First-principles data

1. fourth intermediate in the aqueous cleavage of the Ge-O bond of Ge(OH)F2-OSiH3 (a cluster model of SiGe's oxide) by OH⁻, 3 further explicit waters, etchant at 1 mol/L, associative path; at this point: adduct: ωB97M-V/SMD//B3LYP-D4 Wiberg bond order (WBO) of the germanium–oxygen bond to the leaving group 0.28, q_IAO(central Ge) 1.75 e, leaving-oxygen IAO charge -0.84 e
2. gallium zinc oxide (amorphous, 5 Ga per 1 Zn), O atom (bonded to 3 Ga; 2.66 Å from the defect) at an O vacancy (charge 0; the missing O was bonded to 3 Ga; nearest metals Ga at 1.5 Å, Ga at 1.5 Å, Ga at 2.4 Å, Ga at 2.9 Å and Ga at 3.3 Å): LAK on r2SCAN geometries (remark: such values missed their lab check; a learned potential made the glass) C_Q(¹⁷O) 5.50 MHz
3. the reaction SiCH3* → CH3* + Si* on Si-terminated HfSi(210) (axes b < c < a): RPBE//rev-vdW-DF2 (remark: not checked against measurements) ΔE_rxn (species adsorbed separately) 0.41 eV
4. Si dangling bond (backed by three N) after O addition, near the interface of Si3N4 on the polar faces of Al0.25Ga0.75N, 1.0 Å into amorphous Si3N4 from interface 2 (N face, (000-1), of Al0.25Ga0.75N): DFT (r2SCAN) (remark: one site in one model; the site was built around H, so may be tight; a lower structure may be missing; the passivant also bonds to other atoms; not checked against measurements) ΔE_rxn for passivation at EF = (EC + EV)/2 of Al0.25Ga0.75N (molecular O2 reservoir, negative = exothermic) -2.73 eV, passivation reaction energy (negative if exothermic) from H2O, releasing H2 (Fermi level at mid-gap of Al0.25Ga0.75N) -0.24 eV